Calculations on Ta21Se5S4 in P4 with r2SCAN+rVV10 yield a net magnetization of 0.0 μ_B/atom.
Calculations on tetragonal In8Ga3AlAs12 in No. 82 with HSEsol yield a net magnetization of 0.0 μ_B/atom.
With r2SCAN, we obtain for NiIrSi4 in Aea2 a net magnetization of 0.0 μ_B/atom.
Calculations on monoclinic Pb15Zr16TeO48 in No. 8 with HSE06 yield a net magnetization of 0.0 μ_B/atom.
Calculations on Zr3AuGa in P42nm with r2SCAN (remark: the magnetic order is undecided) yield a net magnetization of 0.1 μ_B/atom.
With r2SCAN+rVV10, we obtain for tetragonal La6FeTe8 in No. 82 a net magnetization of 0.0 μ_B/atom.
With r2SCAN+rVV10, we obtain for rhombohedral Bi6WO12 in No. 148 a net magnetization of 0.0 μ_B/atom.
With HSE06, we obtain for high-temperature barium metagermanate a net magnetization of 0.0 μ_B/atom.
Calculations on D024 ZrPd3 with r2SCAN yield a net magnetization of 0.0 μ_B/atom.
With r2SCAN, we obtain for rhombohedral Sc3WRu4 in No. 166 a net magnetization of 0.0 μ_B/atom.
Calculations on trigonal Sr3NiCu2 in No. 164 with r2SCAN (remark: the magnetic order is undecided) yield a net magnetization of 0.0 μ_B/atom.
With r2SCAN, we obtain for rhombohedral K4Bi3SbO12 in No. 146 a net magnetization of 0.0 μ_B/atom.
Calculations on cubic Ti4C3N in No. 221 with r2SCAN yield a net magnetization of 0.0 μ_B/atom.
With r2SCAN+rVV10, we obtain for monoclinic Li3B13N14 in No. 6 a net magnetization of 0.0 μ_B/atom.
Calculations on rhombohedral Y2Mg2B2N5Cl in No. 166 with r2SCAN yield a net magnetization of 0.0 μ_B/atom.
Calculations on rhombohedral Cd2Sb2Se3S2 in No. 160 with r2SCAN+rVV10 yield a net magnetization of 0.0 μ_B/atom.